Calculated properties

DFT (r2SCAN) predicts that Ca$_3$Ag$_4$Si$_3$ [C2/m] has a ρ of 5.20 g/cc, a formation energy ΔE$_{cp}$ relative to the most competing phases of 15 meV per atom, an energy of cohesion of 3.56 eV atom⁻¹ and a density of states at the Fermi energy of 0.22 per eV per atom. r2SCAN+U predicts that Mo2O5 [P-1] has a ρ of 4.18 g/cc. DFT (r2SCAN) predicts that Nb$_4$WMo$_2$Bi [Pmmm] has an atomic volume of 17.8 A^3/atom. DFT (r2SCAN) predicts that Ca$_2$MnTaO$_6$ [P2$_1$/c] has a ρ of 5.88 g/cc and an energy of cohesion of 6.27 eV atom⁻¹. As measured, CaMn0.5Ta0.5O3 (alloy, orthorhombic perovskite, Pnma) has a density of 5.811 g/cm³ (X-ray density). DFT (r2SCAN) predicts that Ba$_7$Ir$_6$O$_{19}$ [C2/m] has a theoretical band gap of 0.13 eV. r2SCAN+U+rVV10 predicts that Fe$_3$(PO$_4$)(OH)$_6$·3H$_2$O [Cmc2$_1$] has a largest atom-resolved magnetic moment of 4.04 μB, a magnetisation μ$_{0M}$ of 0.23 T and an energy of the lowest non-ferromagnetic order relative to the ferromagnetic state of -89 meV per magnetic atom. DFT (r2SCAN) gives NbGe$_6$ [C2] a net spin moment of 0.00 μB per atom. DFT (r2SCAN) gives LaRuSiO$_5$ [C2/c] a largest atom-resolved magnetic moment of 0.44 μB, a magnetisation μ$_{0M}$ of 0.00 T and an energy of the lowest non-ferromagnetic order relative to the ferromagnetic state of -65 meV per magnetic atom. DFT (r2SCAN) gives Fe$_8$Pd$_9$Pt$_9$ [P4/m] an anisotropy field μ0H_A (self-consistent r2SCAN) of 11.8 T, a magnetic hardness parameter κ (self-consistent r2SCAN) of 2.42, a theoretical maximum BH product from self-consistent r2SCAN calculations of 201 kJ/m³ and a r2SCAN saturation magnetization μ_0M_s of 1.00 T. r2SCAN+U predicts that Sr6ZrTi3Tc2O18 [I4] has an atomic volume of 12.4 A^3/atom. r2SCAN+rVV10 gives Zn$_4$P$_2$S [P4$_3$2$_1$2] a bulk modulus B of 77 GPa. r2SCAN+D4 gives La4SbO4I [Cmmm] an atomic volume of 22.6 A^3/atom. DFT (r2SCAN) gives LaBiFe$_2$O$_6$ [Pmc2$_1$] a net spin moment of 0.00 μB per atom. G₀W₀@r2SCAN, before the exciton predicts that strontium borophosphate (SrBPO$_5$) [P3$_1$] has a theoretical E$_g$ (G0W0, no excitonic correction) of 9.06 eV. DD-r2SCANH with spin-orbit coupling predicts that Y2O3 [R-3c] has a theoretical band gap of 7.17 eV. Experiment gives Y2O3 (cubic, Ia-3) a band gap of 5.6 eV. r2SCAN+rVV10 gives HfRuTaO7 [Cc] a theoretical band gap of 0.77 eV.